Calculated properties

Ir3Co4 [R-3m], (11-20) surface plane, 6.6 Å thick by r2SCAN+rVV10 -> work function 4.66 eV
CaPd4Bi2 [P42/mnm], (100) surface, 4.0 Å film by HSE06 -> density of states within about 0.2 eV of the Fermi level 0.510 states/eV per atom
ordered MoS0.5SeTe0.5 [P3m1], neutral Te vacancy, 24-atom simulation cell, with respect to the elemental phases by HSE06 (remark: doubtful: it includes the strain energy of another functional's geometry) -> formation energy 2.07 eV
In2HfO5, film with its surfaces parallel to the (001) planes, with a thickness of about 11 Å, orientation given in the ordered crystal's own axes by PBEsol -> ionization potential 6.18 eV
Nb2Mn3Ge [R-3m] by LDA -> density of states within about 0.4 eV of the Fermi level 1.158 states/eV per atom, spin polarisation near the Fermi level 39.34 %, largest spin moment on one atom 1.008 μB
stannite-type Ag2ZnSnS4, Pt dopant on a Sn site, 1 out of 4 by PBEsol (remark: doubtful) -> net spin moment of the cell 0.355 μB, largest spin moment on one atom 0.041 μB
theta-Al2O3, Ag dopant on an Al site (6-fold site), 1 out of 12 by PBEsol -> net spin moment of the cell 2 μB, largest spin moment on one atom 0.744 μB
AlB2 [P6/mmm], (10-11) surface plane, 6.1 Å thick by r2SCAN -> density of states within about 0.2 eV of the Fermi level 0.270 states/eV per atom
Rb2Pd3S4 [Fddd], (010) surface plane, 10.7 Å thick by r2SCAN -> work function 4.22 eV
NaMg2AlSe4 [I-42m], (100) surface plane, 6.3 Å thick by BLYP+D3 -> electron affinity 3.19 eV
Fe2P [Pnma], (100) surface, 11.0 Å film by rMS-RPBEl -> magnetic moment 1.01 μB/atom
Sc2C3N6 [C2/m] by PBEsol -> bulk modulus 125 GPa
Fr3K2AgP2 [R-3m] by r2SCAN (remark: doubtful) -> hole mass (harmonic mean over directions) 1.192 m_e
Rh5Sn7 [I4mm], neutral Sn-on-Rh antisite (10-fold site), 36-atom cell, Sn-rich by r2SCAN+rVV10 -> formation energy 1.14 eV
SrHOI [C2/m], neutral Sr vacancy, periodic cell with 32 atoms by r2SCAN (remark: doubtful: the moment doesn't fit the electron count, so bands are partly filled on this k-mesh) -> net spin moment of the cell 1.334 μB, largest spin moment on one atom 0.437 μB
NaNiAsO4 [R-3], Sn dopant on an As site, 1 out of 6 by r2SCAN -> net spin moment of the cell 11 μB, largest spin moment on one atom 1.671 μB
ordered Ga0.6Al0.4P0.4Sb0.6 [R3m], neutral Ga-on-Al antisite (next to 3 P and 1 Sb), periodic cell with 30 atoms by PBEsol -> density of states within about 0.4 eV of the Fermi level 0.051 states/eV per atom
ferroelectric LiNbO3, Pb dopant on a Nb site, 1 out of 8 by AM05 -> net spin moment of the cell 0.999 μB, largest spin moment on one atom 0.136 μB
SnGe7 [Pm], neutral Ge vacancy (site 9 of 14), 32-atom cell, Ge-rich by r2SCAN (remark: doubtful: a label or description may not fit the structure that was computed) -> formation energy 1.77 eV
ZrIrIn5 [P4/mmm], neutral In vacancy (11-fold site), 28-atom cell by r2SCAN+SOC -> density of states within about 0.4 eV of the Fermi level 0.368 states/eV per atom
Au3In4Sb2 [Immm], (010) surface plane, 7.0 Å thick by HSE06 (remark: doubtful: the cell's symmetry or starting geometry may have kept it from a lower structure) -> density of states within about 0.2 eV of the Fermi level 0.344 states/eV per atom
ordered Hf0.5Zr1.5TaN3 [Cm], neutral Zr vacancy (site 1 of 3), 36-atom simulation cell, with respect to the elemental phases by PBEsol -> formation energy 2.71 eV
Sn2HgBi2 [P-1], (001) surface plane, 11.5 Å thick by HSE06 -> computed band gap 0.00 eV
Ge5SiC [Imm2] by r2SCAN -> density of states within about 0.4 eV of the Fermi level 0.084 states/eV per atom